Task: estimate the PBEsol + non-self-consistent spin-orbit coupling result for a self-supporting film (orientation (111), thickness 0.68 nm) of cubic platinum (Pt) (Fm-3m) (thickness of 3 atomic planes).
Answer: density of states at the Fermi level 1.63 states/(eV atom)

Task: estimate the binary-encounter-Bethe (BEB) theory on Hartree-Fock orbitals with an ωB97M-V threshold result for gaseous SbCl2(NMe2) (name: dichloro(dimethylamido)antimony) (remark: not checked against measurements).
Answer: maximum total electron-impact ionization cross section 17.7 Å² and electron ionization (EI) cross-section peak energy 70 eV

Task: estimate the HSE06 (relaxed in HSE06) result for a substitutional nitrogen impurity (N_O) in an amorphous oxide of In and Ga in the atomic ratio 1:1 (O site whose first shell was Ga (1.89, 1.92, 2.20 Å) and In (2.16 Å), electron chemical potential at the CBM, atomic chemical potentials set by ½N2 and ½O2) (remark: a learned potential made the glass; not checked against measurements, and a related check on crystals missed; one site in one model).
Answer: formation energy in charge state 0 4.97 eV and formation energy in charge state -1 3.81 eV

Q: What does PBE0-D3(BJ)//ωB97X-D3(BJ) give for the gas-phase dissociative electron attachment e⁻ + CH2SiMe3 → SiMe3⁻ + CH2 (parent molecule: trimethylsilylmethyl radical) (remark: not checked against measurements)?
A: The thermochemical onset at 0 K is 3.53 eV.

Task: estimate the rev-vdW-DF2 result for Ru(C2H5)Cp(CO)2 adsorbed on Ru(0001) precovered with 1.9 (Cp) per nm² (1.59 nm² cell).
Answer: shortest Ru(adsorbate)–Ru(surface) bond length 2.84 angstrom, smallest bond length between C of the adsorbate and Ru of the surface 2.07 angstrom, smallest bond length between O of the adsorbate and Ru of the surface 2.13 angstrom, maximum Ru–C bond distance in the adsorbate 2.34 angstrom, length of the longest C-C bond within the adsorbed species 1.52 angstrom and maximum C–O bond distance in the adsorbate 1.27 angstrom

Task: estimate the transition-state theory on r2SCAN+rVV10 result for MoF6 adsorbed on a full inhibitor layer of 3-hexyne (bound by hexyne → C6H9* + ½ H2; 3.4 per nm²) on W (110), bare (lateral cell area 1.48 nm², under 10 Pa of gas) (remark: not checked against measurements; each molecule is taken to wait as the bound ion; the adsorbed precursor is ionized, so this holds only at about one per cell; with estimated vibrations).
Answer: common logarithm of the fraction of sites occupied by the intact molecule at equilibrium at 400 °C, disregarding reactions -2.3

Task: estimate the ωB97M-V/SMD//B3LYP-D4 result for the aqueous H2O2 etch step on an oxidized Ge nitride surface (cluster Ge(OH)3-NHGe(OH)3, Ge-N bond broken, O-O bond kept) (associative pathway, 3 additional explicit waters, etchant concentration 1 mol/L) (remark: this method missed its lab check).
Answer: gas-phase electronic contribution to the activation free energy at 25 °C -50.3 kJ/mol, solvation contribution to the Gibbs free energy of activation (implicit solvent, 25 °C) 44.3 kJ/mol, zero-point component ΔE_ZPE of the Gibbs activation energy at 25 °C 2.7 kJ/mol, thermal contribution to the activation enthalpy (excluding zero-point energy) at 25 °C -5.3 kJ/mol and contribution of the entropy of activation to ΔG‡ at 25 °C (−TΔS‡) 66.4 kJ/mol

Task: estimate the RPBE//r2SCAN+rVV10 result for the reaction O-H* + AlMe2(OiPr) → O-AlMe(OiPr)* + CH4 (first ligand exchange) on a-HfO2 with 6.7 OH/nm² (A = 1.19 nm² per surface cell) (remark: r2SCAN+rVV10 missed its lab check on barriers; one patch of a glass that a learned potential made).
Answer: ΔE‡ (from the adsorbed state) 0.99 eV, energy of the transition state above the separated reactants 0.49 eV and reverse reaction barrier relative to the adsorbed product state 1.76 eV

Task: estimate the DFT-HSE06 result for a Fe_Zn center in zinc monoxide (ZnO) (most stable geometry for each charge state) (remark: not checked against measurements).
Answer: Ω_rel at q = 0 1.4 Å³, slope of the defect formation energy versus biaxial strain in the (001) plane (tensile positive) for charge state 0 -19 meV/%, strain sensitivity of the defect formation energy under [100] uniaxial tensile stress, signed minimum over orientations (q = 0) -9 meV/% and strain derivative of the defect formation energy for uniaxial stress along [100] (tensile strain positive), charge state 0, maximum over defect orientations 2 meV/%

Q: What does r2SCAN-D4//ωB97X-D3(BJ) give for the gas-phase dissociation HfCl4(thf) → HfCl4 + THF (thf: tetrahydrofuran) (remark: not checked against measurements)?
A: The bond dissociation energy at 0 K is 0.92 eV.

Q: What does DFT-r2SCAN give for an O atom (bonded to 4 Zn; 3.12 Å from the defect) at interstitial H (charge -1; as H on metal; nearest metals Zn at 1.7 Å, Zn at 1.7 Å, Zn at 2.6 Å, Ga at 2.6 Å and Zn at 3.4 Å) in amorphous ternary oxide containing gallium and zinc in a mole ratio of 1 to 2 (remark: such values missed their lab check; a learned potential made the glass; usually not the lowest form at this charge)?
A: The ¹⁷O C_Q is -1.88 MHz and the EFG asymmetry parameter η is 0.13.

Q: What does r2SCAN+rVV10 give for an O vacancy near the interface of HfO2/SiO2 on Si(001) (0.3 Å into the Si from interface 1, the upper (001) face of Si against SiO2, total charge 0, reaction: Si-Si + NH3 → Si-NH2 + H-Si) (remark: one path at one site in one model; not checked against measurements)?
A: The barrier for the forward reaction is 3.82 eV, the energy of the transition state relative to the final state is 1.33 eV and the reaction energy is 2.49 eV.

Q: What does ωB97M-V/SMD//B3LYP-D4 give for the aqueous cleavage of the Si-O bond of SiF3-OSi(OH)2F (a cluster model of SiO2) by HF2⁻ (3 further explicit waters, etchant at 1 mol/L, associative path) (remark: this method missed its lab check)?
A: The free energy of activation ΔG_act (25 °C, max. rise from reactants or any prior minimum) is 20.5 kJ/mol and the log10 of the pseudo-first-order Eyring rate constant per bond in s⁻¹ at 25 °C and 1 mol/L etchant is 9.2.

Q: What does LDA on r2SCAN+rVV10 geometries give for a wurtzite Al0.67Sc0.33N(0001) capacitor with Zr(0001) electrodes under short-circuit boundary conditions (8 cation layers thick, ordered alloy with zigzag minority-cation chains, hcp Zr strained to match the film, single domain) (remark: the same calculation in r2SCAN+rVV10 missed its lab check; an interface reacted; a band edge may be pinned at the Fermi level; includes any change in the interface's bonding)?
A: The ΔΦ_B for electrons (P away from electrode − P toward electrode) is -0.06 eV.

Q: What does r2SCAN+rVV10 give for the reaction Si-C + H2O → Si-OH + H-C of one molecule with one Si-C bond in hydrogenated a-SiCN containing 21 atom % H (Si46N32C26H28 supercell) (scission of a representative 1.9 Å bond, with 2 N and 2 C around the attacked silicon and 2 H and 2 Si around the leaving carbon, whose other bonds lie 107°, 110° and 112° from it) (remark: this method missed its lab check on reaction energies; the glass is a bond-switching model; this glass's gap and easiest reactions may be those of defects)?
A: The ΔG of reaction at 25 °C, 1 bar per gas is -0.02 eV, the ΔG of reaction at 400 °C, 1 bar per gas is 0.64 eV and the ΔG of reaction at 900 °C, 1 bar per gas is 1.49 eV.

Q: What does r2SCAN ΔSCF give for an O atom (neighbours Ga at 1.84 Å (which has 5 O), Zn at 1.97 Å (5 O), In at 2.17 Å (6 O), In at 2.20 Å (4 O); 3.68 Å from the defect) at an O vacancy holding one H (charge -1; as H on metal; the missing O was bonded to 3 In; nearest metals In at 1.8 Å, In at 1.9 Å, In at 2.1 Å, Ga at 3.5 Å and In at 3.7 Å) in amorphous In-Ga-Zn oxide (In:Ga:Zn = 3:1:1) (remark: not checked against measurements; a learned potential made the glass; it may ionize in a larger cell; metals trap two of the electrons, and in HSE06 such forms are almost never as stable as charge +1; without the cell's charged background, about 0.2 eV higher per unit of positive charge)?
A: The ΔBE(O 1s) relative to the O mean in the defect-free film is -0.10 eV.